formula  symmetry  theory  result
tetragonal Ca1 In1 N1 Sr2  P4/mmm, tetragonal  WC  density of states within about 0.2 eV of the Fermi energy 0.951 states/eV per atom
MnCo7  Fm-3m  vdW-DF-cx+SOC  density of states within about 0.2 eV of the Fermi energy 1.447 states/eV per atom; maximum atom-resolved spin moment 2.578 Bohr magnetons; largest orbital moment magnitude on any atom 0.078 Bohr magnetons